At the r2SCAN+rVV10 level, ordered Ba1.5Sr0.5Au (C2/m) shows an elastic constant (C46) of 1.3 GPa. At the r²SCAN level, orthorhombic LiBH4 shows a hole mass (along b) of 1.5 m_e, a hole mass (along c) of 3.0 m_e and a hole mass (along a) of 5.6 m_e. According to r2SCAN+rVV10, Al2AmSe4 (Cccm) has an effective density of valence states at 300 K of 6.4e+20 per cm³, a distance to the next valence band of its spin of 0.00 eV and a distance to the valence top of the other spin of 2.21 eV. At the r2SCAN+U level, LiUBr5 (C2/c) shows a hole mass (at 4° from [101]) of 2.4 m_e, a hole mass (along b) of 17 m_e and a hole mass (at 5° from [10−1]) of 22 m_e. At the r²SCAN level, Ba5Pd2Au (I4/mcm) shows an electrons per atom (filled shells, Ba 5p) of 6.0, a band centre from the Fermi level (filled shells, Ba 5p) of -14.41 eV, an electrons per atom (filled shells, Pd 4d) of 9.7, a band centre from the Fermi level (filled shells, Pd 4d) of -2.86 eV, an electrons per atom (filled shells, Au 5d) of 9.9 and a band centre from the Fermi level (filled shells, Au 5d) of -4.34 eV. According to r²SCAN, ZrRhGe2 (Pbam) has a colour CIELAB (L*) of 75, a colour CIELAB (a*) of 0.00, a colour CIELAB (b*) of 0.00 and a colour CIELAB (C*) of 0.00. At the HSE level, SnTaNbO6 (P-31c) shows a theoretical least direct gap of 2.80 eV, a theoretical band gap with spin-orbit coupling of 2.38 eV and a theoretical least direct gap with spin-orbit coupling of 2.77 eV. At the r²SCAN level, CaYO2(O2) (Cm) shows a shear modulus of 24.3 GPa, a Young's modulus of 66.6 GPa, a Poisson ratio of 0.37, a density of 3.84 g/cm³, a hydrostatic bulk modulus of 80.4 GPa and a universal anisotropy index of 6.6. According to r2SCAN+rVV10, Na3TcCl7 (Cm) has a hole mass (along b) of 30 m_e. At the r²SCAN level, Ba6RhAgAu (P-31c) shows a nearest neighbours (Ba–Rh) of 3.07 Å, a nearest neighbours (Ba–Au) of 3.27 Å and a nearest neighbours (Ba–Ag) of 3.43 Å. According to r²SCAN, Lu3Ru (Pnma) has a volume of 24.2 Å³/atom. According to r²SCAN, Cu3S2F2 (P2_1/c) has a plasma frequency of 0.99 eV, a rms Fermi velocity of 1.88 ×10⁵ m/s, a resistivity times mean free path of 103 ×10⁻¹⁶ Ω m², a lowest plasma frequency of 0.38 eV, a highest plasma frequency of 1.36 eV and a resistivity times mean free path along best axis of 58.7 ×10⁻¹⁶ Ω m². At the r²SCAN level, ordered CaIn0.75Ga0.25 (P4/mmm) (remark: metallic, and in good metals electrons carry most of the heat) shows a bulk over shear modulus of 1.63, a longitudinal sound speed of 4.01 km/s, a transverse sound speed of 2.33 km/s, a mean sound speed of 2.58 km/s, a Debye temperature of 255 K and a minimum lattice thermal conductivity of 0.53 W/(m K). At the r²SCAN level, YPdSn (Pnma) shows a mean interband ε2 from 800 to 2500 nm of 18. At the r²SCAN level, SrPdIn3 (I4mm) shows a unscreened plasma energy of free electrons of 5.71 eV, a least unscreened plasma energy over polarisations of 5.50 eV, a lowest plasmon of 10.84 eV, a plasmonic quality −ε1/ε2 at 633 nm of 1.2, a sunlight absorbed by an opaque piece of 33 % and a daylight through a 10 nm film of 41 %. According to r²SCAN, BaEr2NiO5 (Immm) has a mean spins with what they induce (Ni) of 1.9 μB.